Calculated properties

PBEsol on HSE06 geometries gives the point defect V_Al in theta-Al2O3 (charge -1, spin 1, on the Al site with 4 O at a mean 1.77 Å, about C2h symmetry, nucleus: Al with 4 O at 1.73 to 1.80 Å, 3.2 Å from the atom with the most spin, mean of 2 alike) (remark: the isotropic part lacks core polarization) an isotropic ²⁷Al hyperfine coupling a of -0.54 MHz and an axial ²⁷Al hyperfine coupling b (A∥ = a + 2b) of 0.24 MHz. RPBE//rev-vdW-DF2 gives Al(CH3CH(CH2)CH3)(Cp)* → Al(Cp)* + CH3CH(CH2)CH3* on Al/Rh-terminated RhAl(110) (remark: this method puts whole depositions too far uphill) a reaction energy (each species adsorbed separately) of -0.33 eV.